Calculated properties

When CH3CH2OH(ads) → CH3CH2O(ads) + H(ads) on Mo(110) at a F precoverage of 10.7 nm⁻² (supercell area of 1.12 nm²) is calculated with harmonic transition-state theory on optB88-vdW//rev-vdW-DF2 (remark: the same calculation in rev-vdW-DF2 missed its lab check on clean surfaces' barriers; the layer has a lower arrangement that the search missed; the barrier may be too high, as the path starts above the reactants' lowest state; any barrier to entering the layer is left out), the log10 of the reactive sticking coefficient at 300 °C, neglecting site blocking by the layer is 0.0.